First-principles data

1. BeGeP2 [Pna21]: Boltzmann equation in r²SCAN share of the lattice thermal conductivity that is tunnelling between modes at 300 K by the Boltzmann equation in r2SCAN 0.23 %, ratio of the best direction's lattice thermal conductivity to the worst's at 300 K by the Boltzmann equation in r2SCAN 1.01, lattice thermal conductivity in its worst direction at 300 K by the Boltzmann equation in r2SCAN 52.95 W/(m K), mean width of the phonons, as a share of their frequency, at 300 K by the Boltzmann equation in r2SCAN 0.23 %, mean lattice thermal conductivity in r2SCAN at 300 K 53.2 W/(m K)
2. KBaBiUO₇ [Imma, no. 74], temperature: 900, carriers: electrons, doping: 19: r²SCAN's bands with HSE06's correction to the gap (with spin-orbit coupling) computed band gap with spin-orbit coupling 2.58 eV
3. Ti₃SnO₈(10-1) [Pm, no. 6]: r²SCAN surface energy 0.73 J/m²
4. Cs₃RbPb₂Si₂ [P-42c, no. 112]: HSE volume 45.1 Å³ per atom
5. Cu2ZnSiTe3S [Cm]: r²SCAN lattice thermal conductivity in its best direction at 300 K by the Boltzmann equation in r2SCAN 6.51 W/(m K)
6. SiB2S3 [R-3m]: r²SCAN volume 32.9 Å³ per atom
7. Li₂₂Cu₇Ge₇Te₄ [R3m, no. 160]: r²SCAN+rVV10 energy of formation -0.54 eV per atom
8. LiNbTe₂ [P6₃/mmc, no. 194]: r²SCAN energy of formation -0.77 eV per atom
9. CsNaY₃(O₂)F₉ [P-6m2, no. 187]: HSE computed least direct gap 6.76 eV
10. MoRe₂B [Cmcm, no. 63], spin-orbit: if heavy: the Boltzmann equation for a metal (r²SCAN, scaled by Ziman's formula, with PBEsol's spin-orbit correction) phonon-limited resistivity at 77 K by Ziman's formula in r2SCAN, with any correction for spin-orbit coupling 5.39 μΩ cm
11. LiY₂Mg₂AlB₁₂(211) [Pmm2, no. 25]: r²SCAN surface energy 1.91 J/m²
12. PbIn₈O₈ [Fm-3m, no. 225]: GGA-PBEsol bulk modulus 90 GPa
13. BiSnSiPS₆ [R3, no. 146]: r²SCAN density 3.65 g/cm³, cohesive energy 3.60 eV/atom
14. Pd₂PtZnAl₂ [Pmc2₁, no. 26]: r²SCAN bulk modulus 176 GPa
15. BeI2 [Fdd2], temperature: 300: HSE lattice thermal conductivity along c at 300 K by the Boltzmann equation in HSE06 0.29 W/(m K)
16. Pb3Bi2Te6 [C2/m]: r²SCANh net moment 0.00 μB per atom